DFT results

Q: What does PET-OMat-S (machine-learned potential) give for rocksalt SiC?
A: The energy relative to the R3m structure is 753.0 meV/atom.